hexagonal Au$_{3}$Bi (space group P6$_{3}$/mmc), gold-197 Mössbauer spectra by r2SCAN meta-GGA => quadrupole splitting (Au) -1.01 mm/s, field gradient Vzz (Au) -9.13 ×10²¹ V/m², field gradient's asymmetry (Au) 0.50
Ni3Ir (space group Imm2), 193Ir Mössbauer spectrum by r2SCAN meta-GGA => quadrupole splitting (Ir) -0.76 mm/s, field gradient Vzz (Ir) -4.36 ×10²¹ V/m², field gradient's asymmetry (Ir) 0.92
monoclinic Na$_{3}$IrBr$_{6}$ (space group P2$_{1}$/c), iridium-193 Mössbauer spectra by r²SCAN+rVV10 => quadrupole splitting (Ir) 0.22 mm/s, field gradient Vzz (Ir) 1.30 ×10²¹ V/m², field gradient's asymmetry (Ir) 0.77
BaAu2AlSe4 (space group I222), 197Au Mössbauer spectrum by r²SCAN+rVV10 => quadrupole splitting (Au) -2.32 mm/s, field gradient Vzz (Au) -21.8 ×10²¹ V/m², field gradient's asymmetry (Au) 0.12
hexagonal Pt$_{3}$IrO$_{8}$ (space group P6$_{3}$mc), iridium-193 Mössbauer spectra by r2SCAN meta-GGA => quadrupole splitting (Ir) 4.03 mm/s, field gradient Vzz (Ir) 26.1 ×10²¹ V/m², field gradient's asymmetry (Ir) 0.00
orthorhombic KPuIrO$_{6}$ (space group Imma), iridium-193 Mössbauer spectra by r2SCAN meta-GGA => quadrupole splitting (Ir) -1.42 mm/s, field gradient Vzz (Ir) -9.11 ×10²¹ V/m², field gradient's asymmetry (Ir) 0.24
orthorhombic BaCaAuSi$_{3}$ (space group Fmmm), gold-197 Mössbauer spectra by r2SCAN meta-GGA => quadrupole splitting (Au) 4.19 mm/s, field gradient Vzz (Au) 38.8 ×10²¹ V/m², field gradient's asymmetry (Au) 0.31
orthorhombic MgAuIn$_{2}$ (space group Cmcm), gold-197 Mössbauer spectra by r2SCAN meta-GGA => quadrupole splitting (Au) 0.50 mm/s, field gradient Vzz (Au) 4.50 ×10²¹ V/m², field gradient's asymmetry (Au) 0.55
tetragonal Zr$_{2}$MnAu (space group P4/mmm), gold-197 Mössbauer spectra by r2SCAN meta-GGA => quadrupole splitting (Au) -2.39 mm/s, field gradient Vzz (Au) -22.5 ×10²¹ V/m², field gradient's asymmetry (Au) 0.00
trigonal FeCrIrO$_{6}$ (space group P$\bar{3}$1c), iridium-193 Mössbauer spectra by r2SCAN meta-GGA => quadrupole splitting (Ir) 0.60 mm/s, field gradient Vzz (Ir) 3.92 ×10²¹ V/m², field gradient's asymmetry (Ir) 0.00
Ag2AuF (space group R3m), 197Au Mössbauer spectrum by r2SCAN meta-GGA => quadrupole splitting (Au) 0.09 mm/s, field gradient Vzz (Au) 0.85 ×10²¹ V/m², field gradient's asymmetry (Au) 0.00
MoNi2Ir (space group I-4m2), 193Ir Mössbauer spectrum by r2SCAN meta-GGA => quadrupole splitting (Ir) -0.71 mm/s, field gradient Vzz (Ir) -4.63 ×10²¹ V/m², field gradient's asymmetry (Ir) 0.00
orthorhombic ZrIrZn$_{2}$ (space group Pmmn), iridium-193 Mössbauer spectra by r2SCAN meta-GGA => quadrupole splitting (Ir) -1.32 mm/s, field gradient Vzz (Ir) -8.35 ×10²¹ V/m², field gradient's asymmetry (Ir) 0.40
triclinic Co$_{4}$Ni$_{7}$Ir (space group P$\bar{1}$), iridium-193 Mössbauer spectra by r2SCAN meta-GGA => quadrupole splitting (Ir) -0.54 mm/s, field gradient Vzz (Ir) -3.46 ×10²¹ V/m², field gradient's asymmetry (Ir) 0.35
tetragonal Y$_{5}$IrTe$_{4}$ (space group I4/mmm), iridium-193 Mössbauer spectra by r²SCAN+rVV10 => quadrupole splitting (Ir) 10.10 mm/s, field gradient Vzz (Ir) 65.5 ×10²¹ V/m², field gradient's asymmetry (Ir) 0.00
AuGe2SiP4 (space group Fmm2), 197Au Mössbauer spectrum by r2SCAN meta-GGA => quadrupole splitting (Au) -0.90 mm/s, field gradient Vzz (Au) -7.98 ×10²¹ V/m², field gradient's asymmetry (Au) 0.63